Simulation summary

HSE gives GaAlPAs in R3m a calculated min. direct gap of 2.146 eV.